Computed values

## amorphous indium gallium zinc oxide with an atomic ratio of In:Ga:Zn = 2:3:1, O atom (bonded to 3 Ga and 1 Zn; 3.26 Å from the defect) at an O vacancy (charge +2; the missing O was bonded to 1 In, 1 Ga and 1 Zn; nearest metals Zn at 1.7 Å, Ga at 1.9 Å, In at 2.3 Å, Ga at 3.5 Å and Ga at 3.8 Å)
HSE06 on r2SCAN geometries results
remark: such values missed their lab check; a learned potential made the glass; the sign means little, as η is near 1
¹⁷O NMR quadrupolar coupling parameter C_Q: -3.41 MHz

## amorphous-phase InGaZnO₄, O atom (neighbours Ga at 1.85 Å (which has 4 O), Ga at 1.98 Å (5 O), In at 2.25 Å (5 O); 2.39 Å from the defect) at an O vacancy (charge +2; the missing O was bonded to 2 Ga and 1 Zn; nearest metals Zn at 2.1 Å, Ga at 2.4 Å, Zn at 2.9 Å, Ga at 2.9 Å and In at 3.1 Å)
LAK on r2SCAN geometries results
remark: such values missed their lab check; a learned potential made the glass
¹⁷O NMR quadrupolar coupling parameter C_Q: -3.56 MHz
quadrupolar asymmetry: 0.69

## amorphous indium gallium zinc oxide with an atomic ratio of In:Ga:Zn = 2:1:2, O atom (neighbours Zn at 2.05 Å (which has 4 O), In at 2.10 Å (4 O), In at 2.15 Å (6 O), In at 2.17 Å (4 O); 2.68 Å from the defect) at an O vacancy with one H 2.2 Å away (charge -1; as H on metal; the missing O was bonded to 3 In and 1 Ga; the metals nearest to the vacant site are Ga at 1.6 Å, In at 2.2 Å, In at 2.5 Å, In at 2.5 Å and Ga at 3.4 Å)
DFT (r2SCAN) results
remark: such values missed their lab check; a learned potential made the glass; it may ionize in a larger cell; metals trap two of the electrons, and in HSE06 such forms are almost never as stable as charge +1
¹⁷O NMR quadrupolar coupling parameter C_Q: -1.67 MHz
quadrupolar asymmetry: 0.14

## amorphous In-Ga-Zn oxide (In:Ga:Zn = 5:1:3), O atom (bonded to 1 Ga and 2 Zn at 1.82 to 2.10 Å), defect-free, quenched sample 5
r2SCAN with semicore states results
remark: such values missed their lab check; a learned potential made the glass
¹⁷O NMR quadrupolar coupling parameter C_Q: 2.27 MHz